DFT results

Task: estimate the r²SCAN result for Li2HgSiO4 (Pnma).
Answer: ΔEf -2.13 eV/atom

Q: What does r2SCAN+U+rVV10 give for Cu2Ti5O12 (P2/c)?
A: The ΔEf is -2.72 eV/atom.

Task: estimate the r2SCAN+rVV10 result for BaPa2Re2N8 (Pmma).
Answer: ΔEf -1.09 eV/atom

Q: What does r²SCAN give for Ag4HgGe2S7 (Cc)?
A: The ΔEf is -0.30 eV/atom.

Task: estimate the r²SCAN result for AgTiTa6S14 (P6_3/m).
Answer: ΔEf -1.18 eV/atom

Task: estimate the r2SCAN+rVV10 result for Ta10Se5S14 (R3).
Answer: ΔEf -1.16 eV/atom

Q: What does GGA-PBEsol give for YCoAl (Pnma)?
A: The ΔEf is -0.46 eV/atom.

Task: estimate the r2SCAN+U result for LaVO3 (Pnma).
Answer: ΔEf -3.27 eV/atom

Task: estimate the r²SCAN result for SrCuSi (P6_3/mmc).
Answer: ΔEf -0.38 eV/atom

Task: estimate the r²SCAN result for Li2GdAlNb20O32 (P1).
Answer: ΔEf -2.51 eV/atom

Task: estimate the r²SCAN result for KSr2Ir6Si2As4 (I4/mmm).
Answer: ΔEf -0.70 eV/atom

Task: estimate the r²SCAN result for Ba25TiF54 (P1).
Answer: ΔEf -4.12 eV/atom

Q: What does r²SCAN give for MgBe2(PO4)2 (P-31c)?
A: The ΔEf is -2.78 eV/atom.

Q: What does r²SCAN give for LaCo3Ni2 (P6/mmm)?
A: The ΔEf is -0.04 eV/atom.

Q: What does r²SCAN give for LaRhPdSi2 (I-4m2)?
A: The ΔEf is -0.99 eV/atom.

Q: What does SCAN give for NaTaW3O12 (C2/c)?
A: The ΔEf is -2.44 eV/atom.